| crystal | space group | theory | remark | result |
|---|---|---|---|---|
| NbCu₂Zn₃ | No. 123 | PET-OMat-S (machine-learned potential) | - | C44 94.52 GPa; ν_H 0.327; longitudinal acoustic velocity (polycrystalline average) 4.755 km/s; polycrystalline transverse sound velocity 2.413 km/s; θ_D from elastic constants 333.6 K |
| LaAuCdSb₂ | No. 156 | PET-MAD-S 1.6 (machine-learned potential) | - | C44 16.97 GPa; ν_H 0.298; longitudinal acoustic velocity (polycrystalline average) 3.237 km/s; polycrystalline transverse sound velocity 1.736 km/s; θ_D from elastic constants 186.3 K |
| CuIn₃P₂Se₂ | No. 115 | MACE-MPA-0 (machine-learned potential) | - | C44 31.96 GPa; ν_H 0.325; longitudinal acoustic velocity (polycrystalline average) 4.121 km/s; polycrystalline transverse sound velocity 2.100 km/s; θ_D from elastic constants 236.3 K |
| ZrTiNbAu | P4mm | PET-OMat-S (machine-learned potential) | - | C44 55.90 GPa; ν_H 0.361; longitudinal acoustic velocity (polycrystalline average) 4.365 km/s; polycrystalline transverse sound velocity 2.034 km/s; θ_D from elastic constants 256.7 K |
| BaCaAuSb | No. 216 | PBEsol | - | C44 8.21 GPa; ν_H 0.355; longitudinal acoustic velocity (polycrystalline average) 2.960 km/s; polycrystalline transverse sound velocity 1.405 km/s; θ_D from elastic constants 152.1 K |
| CdZn₃O₄ | No. 160 | PBEsol | - | C44 21.91 GPa; ν_H 0.392; longitudinal acoustic velocity (polycrystalline average) 5.297 km/s; polycrystalline transverse sound velocity 2.230 km/s; θ_D from elastic constants 321.6 K |
| Ta₂CO | No. 123 | HSE06 | - | C44 51.87 GPa |
| SiBiSe₃ | No. 148 | PET-OMat-S+D3(BJ) (machine-learned potential) | - | C44 9.45 GPa; ν_H 0.274 |
| YHgO₆I | No. 149 | MACE-MPA-0 (machine-learned potential) | - | C44 54.04 GPa; ν_H 0.337; longitudinal acoustic velocity (polycrystalline average) 5.190 km/s; polycrystalline transverse sound velocity 2.571 km/s; θ_D from elastic constants 355.1 K |
| K₄OCl₂ | No. 139 | SevenNet-l3i5 (machine-learned potential) | - | C44 7.81 GPa; ν_H 0.272; longitudinal acoustic velocity (polycrystalline average) 3.898 km/s; polycrystalline transverse sound velocity 2.180 km/s; θ_D from elastic constants 231.4 K |
| BaCdCu | No. 187 | PET-OMat-S (machine-learned potential) | - | C44 10.80 GPa; ν_H 0.364; longitudinal acoustic velocity (polycrystalline average) 2.799 km/s; polycrystalline transverse sound velocity 1.295 km/s; θ_D from elastic constants 139.4 K |
| RbBrF₂ | No. 166 | SevenNet-l3i5 (machine-learned potential) | doubtful: it relaxed to a cell whose proportions differ from the given one's by over 8% | C44 0.99 GPa; ν_H 0.417; longitudinal acoustic velocity (polycrystalline average) 2.326 km/s; polycrystalline transverse sound velocity 0.876 km/s; θ_D from elastic constants 98.15 K |
| Cs₆OTe₂ | No. 164 | PET-OMat-S (machine-learned potential) | - | C44 3.74 GPa; ν_H 0.303; longitudinal acoustic velocity (polycrystalline average) 2.060 km/s; polycrystalline transverse sound velocity 1.095 km/s; θ_D from elastic constants 102.5 K |
| ZrV₂NbN₄ | No. 123 | SevenNet-0 (machine-learned potential) | not the ground state | C44 20.44 GPa; ν_H 0.423; longitudinal acoustic velocity (polycrystalline average) 7.731 km/s; polycrystalline transverse sound velocity 2.818 km/s; θ_D from elastic constants 436.3 K |
| CmNi₂ | No. 227 | PBEsol | not the ground state | C44 62.81 GPa; maximum spin magnetic moment on a single atom 6.488 μ_B; ν_H 0.332; longitudinal acoustic velocity (polycrystalline average) 3.905 km/s; polycrystalline transverse sound velocity 1.956 km/s; θ_D from elastic constants 266.8 K |
| Ge₄Te₃Se | No. 160 | LDA | - | C44 49.38 GPa; highest phonon frequency at q = 0 for the cell used in the calculation 151.5 1/cm; mixing energy relative to GeTe and GeSe in the R3m structure 16.99 meV/atom; ν_H 0.209; longitudinal acoustic velocity (polycrystalline average) 3.888 km/s; polycrystalline transverse sound velocity 2.357 km/s |
| SrGe2Bi | P4/mmm | PET-MAD-S 1.6 (machine-learned potential) | - | C44 30.85 GPa; ν_H 0.314; longitudinal acoustic velocity (polycrystalline average) 3.254 km/s; polycrystalline transverse sound velocity 1.693 km/s; θ_D from elastic constants 191.6 K |
| RhGe₂ | No. 140 | PET-OMAD-S (machine-learned potential) | - | C44 36.92 GPa; ν_H 0.336; longitudinal acoustic velocity (polycrystalline average) 4.836 km/s; polycrystalline transverse sound velocity 2.404 km/s; θ_D from elastic constants 322.6 K |
| AlPSiSe | No. 156 | MACE-MPA-0+D3(BJ) (machine-learned potential) | - | C44 18.28 GPa; ν_H 0.259 |
| GaAl₂P₂Sb | No. 156 | PET-MAD-S 1.6 (machine-learned potential) | - | C44 34.83 GPa; ν_H 0.264; calculated Vickers hardness (empirical relation) 5.798 GPa; longitudinal acoustic velocity (polycrystalline average) 5.700 km/s; polycrystalline transverse sound velocity 3.228 km/s; θ_D from elastic constants 375.3 K |
| BaMnZnF₆ | No. 149 | MACE-MPA-0 (machine-learned potential) | - | C44 26.23 GPa; ν_H 0.342; longitudinal acoustic velocity (polycrystalline average) 4.478 km/s; polycrystalline transverse sound velocity 2.197 km/s; θ_D from elastic constants 285.7 K |
| In₄P₂AsSb | No. 82 | PET-OMat-S (machine-learned potential) | - | C44 36.00 GPa; ν_H 0.270; calculated Vickers hardness (empirical relation) 3.999 GPa; longitudinal acoustic velocity (polycrystalline average) 4.078 km/s; polycrystalline transverse sound velocity 2.291 km/s; θ_D from elastic constants 245.5 K |
| Rb₅AuO₂Te | No. 123 | SevenNet-l3i5 (machine-learned potential) | - | C44 5.49 GPa; ν_H 0.316; longitudinal acoustic velocity (polycrystalline average) 2.716 km/s; polycrystalline transverse sound velocity 1.407 km/s; θ_D from elastic constants 143.6 K |
| BaRu2O6 | P-31m | SevenNet-l3i5 (machine-learned potential) | - | C44 26.96 GPa; ν_H 0.340; longitudinal acoustic velocity (polycrystalline average) 4.816 km/s; polycrystalline transverse sound velocity 2.373 km/s; θ_D from elastic constants 320.1 K |